First-principles data

formula; case; method; remark; result
AlMe2(OiPr) adsorbed on bare Ir(111); molecular adsorption, coverage 0.98 nm⁻²; r2SCAN+rVV10; partly dissociated, with a bond stretched by over 18%; "shortest interfacial Al-Ir bond, adsorbate Al to substrate Ir 2.47 Å; shortest interfacial C-Ir bond, adsorbate C to substrate Ir 2.16 Å; shortest interfacial O-Ir bond, adsorbate O to substrate Ir 2.15 Å; largest change in Al-C bond length on adsorption 0.379 Å; largest change in Al-O bond length on adsorption 0.098 Å; largest change in C-O bond length on adsorption 0.024 Å"
Al(C₂H₅)(acac) on Al/Ir-terminated IrAl(110); acac: acetylacetonate; rev-vdW-DF2; -; "nearest-neighbour Al_ads–Ir_surf distance 2.51 Å; shortest bond from adsorbate Al to surface Al 2.75 Å; nearest-neighbour C_ads–Ir_surf distance 2.21 Å; nearest-neighbour O_ads–Al_surf distance 1.86 Å; Al–C bond length in the adsorbate 1.96 Å; length of the longest C-C bond within the adsorbed species 1.54 Å"